| crystal | space group | system | functional | result |
|---|---|---|---|---|
| La4RhPd | P4/mcc | (101) surface, 4.7 Å film | r2SCAN+SOC | vacuum work function 2.70 eV |
| IrRh2Ni2Al5 | P4/mmm | (110) surface, 8.3-Å-thick slab | PET-OMat-S (machine-learned potential) | γ_surf 1.63 J m⁻² |
| Mn3Fe2Ge3 | P63/mcm | - | DFT-PBEsol | formation energy from the elements -0.13 eV/atom |
| HfZrNb2Sn2 | Fmm2 | - | DFT-r2SCAN | atomic volume 21.1 Å3/atom |